Q: What does r2SCAN give for the (010) facet of Si3B22C4 (space group #1) (remark: may be polar)?
A: The surface energy σ is 2.70 J m-2.

When the (111) surface of SrF2 (Fm-3m) is measured, the surface energy is 0.42 J/m² (single crystal, (111) face, cleavage).
Task: estimate the r2SCAN result for the (111) facet of cubic strontium fluoride.
Answer: surface energy σ 0.44 J m-2

Task: estimate the PBEsol result for the (210) facet of Mg2NiRh5Si2 (magnesium nickel rhodium silicide) (space group #127).
Answer: surface energy σ 1.89 J m-2

Q: What does r2SCAN give for the (106) facet of Ca2MgMn2P2O2 (space group #139) (remark: perhaps lowered by a distortion)?
A: The surface energy σ is 1.35 J m-2.

Q: What does r2SCAN give for the (10-10) surface of VBN2 (space group P63mc)?
A: The surface energy σ is 1.49 J m-2.

Q: What does r2SCAN give for the (10-11) facet of silver gallium sulfide (space group #166) (remark: perhaps lowered by a distortion)?
A: The surface energy σ is 0.31 J m-2.

Q: What does r2SCAN give for the (601) facet of Mg3NiTi5N9 (magnesium nickel titanium nitride) (space group #12)?
A: The surface energy σ is 1.23 J m-2.

Q: What does r2SCAN give for the (123) facet of intermetallic Ru5PdGa6 (space group #71)?
A: The surface energy σ is 1.83 J m-2.

Task: estimate the r2SCAN+rVV10 result for the (213) facet of Cu3CdAs4 (copper cadmium arsenide) (space group #121) (remark: perhaps lowered by a distortion).
Answer: surface energy σ 0.12 J m-2

Task: estimate the r2SCAN result for the (120) facet of Ni5ZrO4(BO3)2 (space group #26).
Answer: surface energy σ 1.01 J m-2

Task: estimate the r2SCAN result for the (11-2) facet of CuAs2 (copper arsenide) (space group #14).
Answer: surface energy σ 0.55 J m-2

Task: estimate the r2SCAN result for the (301) facet of intermetallic LuCr2Zn4 (space group #139).
Answer: surface energy σ 1.68 J m-2

Q: What does r2SCAN give for the (11-24) facet of Li2VMo3N6 (lithium vanadium molybdenum nitride) (space group #182)?
A: The surface energy σ is 2.49 J m-2.

Task: estimate the r2SCAN+rVV10 result for the (11-20) facet of NaFeSe2 (sodium iron selenide) (space group #146).
Answer: surface energy σ 0.45 J m-2

Task: estimate the r2SCAN result for the (110) facet of intermetallic ScNi (space group #221) (nonmagnetic calculation).
Answer: surface energy σ 1.45 J m-2

Task: estimate the r2SCAN result for the (211) facet of cesium sulfide (space group #225).
Answer: surface energy σ 0.25 J m-2